DFT results

## TlScSe2 (space group R-3m, rhombohedral)
HSE06 hybrid DFT results
calculated E_gap: 1.03 eV

## Al3F11 (space group C2/c, monoclinic), (110) surface plane
r2SCAN meta-GGA results
γ_surf: 0.86 J m-2